According to PBEsol, the band of the C-C stretch of CH bonded to two C and Hf (mixed with the bend of CH bonded to two C and Hf; the higher in wavenumber of 2 such; 4 modes per cell) at the reacting site after the step O-Hf(C5H5)2Cl* + H2O → O-Hf(C5H5)2(OH)* + HCl (earlier: HfCp2Cl2 binds at O-H and loses Cl as HCl) on α-cristobalite SiO2(101) slab bearing 4.9 single silanols (≡Si-OH) per square nanometer of surface (1.6 nm² cell) (remark: not checked against measurements; another conformer than in r2SCAN+rVV10; the product may have lower forms) has an IR intensity per cell with the field normal to the surface of 1.0 km/mol. At the r²SCAN+rVV10 level, the band of the skeletal bend at C bonded to three C and Ru (the higher in wavenumber of 2 such; one mode per cell) at the reacting site after the step N-H* + Ru(EtCp)(dmpd) → N-Ru(EtCp)* + Hdmpd (dmpd = 2,4-dimethylpentadienyl) on β-Si3N4(0001) with 6.0 NH2 and 6.0 NH per nm² (1.5 nm² cell) (remark: not checked against measurements; the product may have lower forms) shows an IR intensity per cell with the field normal to the surface of 0.8 km/mol. According to PBEsol, the band of the wag of CH2 bonded to C and N (mixed with the umbrella of CH3 bonded to C; 2 modes per cell) at the reacting site before the step O-SiH2(NEt2)* + H2O → O-SiH2(OH)* + HNEt2 (earlier: SiH2(NEt2)2 binds at O-H and loses NEt2 as HNEt2) on amorphous InGaZnO4 surface with 6.9 OH groups per nm² (1.2 nm² cell) (remark: not checked against measurements; one small patch, and a learned potential made the glass; rough, from few k-points) has an integrated IR absorption intensity per cell, summed over both in-plane polarisations of 30 km/mol. At the rev-vdW-DF2 level, the band of the bend of SiH bonded to two Si and Sn (the lower in wavenumber of 2 such; one mode per cell) at the reacting site after the step SiH4(g) → SiH3* + H* (at the two atoms of one dimer (bare Si and bare Sn)) on bare silicon (001) surface with a 2×1 reconstruction (2.4 nm² cell) (remark: not checked against measurements; the product may have lower forms) shows an IR intensity per cell with the field normal to the surface of 0.3 km/mol.